DFT-PBEsol predicts that Pb2CdSe3 (P-3m1) has a heat of formation of -0.51 eV per atom. DFT (LDA) predicts that a neutral vacant Au site (VAu) in La2Rh3Au (R-3m) (24-atom cell) has an electronic density of states near the Fermi level (within about 0.4 eV) of 0.768 states/eV per atom. HSEsol predicts that the (10-10) surface of Y2ZrIr3 (P63/mmc) (9.8 Å film) has a calculated band gap Eg of 0.00 eV. DFT (LDA) predicts that ordered Ge2ZnO2Br0.5Cl1.5 (P1) (remark: doubtful: it includes the strain energy of another functional's geometry) has an alloy formation enthalpy from the C2/m parent compounds Ge2ZnO2Cl2 and Ge2ZnO2Br2 of 1.286 meV per atom. DFT-r2SCAN predicts that Zr4Co3NiSi4 (Pm) has an atomic volume of 14.7 A^3/atom. DFT-PBEsol gives Tl2HgBr4 (C2/m) a calculated lowest direct band-gap energy E_dir of 1.726 eV. r²SCAN+rVV10 predicts that a Si dopant on a Ni site (SiNi) in awaruite (Ni3Fe) (1 in 24) has an electronic density of states near the Fermi level (within about 0.4 eV) of 0.662 states/eV per atom, a spin polarisation in the vicinity of the Fermi level of -56.67 %, a total magnetic moment per cell of 40.92 Bohr magnetons and a highest spin magnetic moment among all atomic sites of 3.202 Bohr magnetons. DFT-PBEsol predicts that PdPtGe(10-10) surface (P63mc) (7.1 Å film) has an electronic density of states near the Fermi level (within about 0.2 eV) of 0.556 states/eV per atom.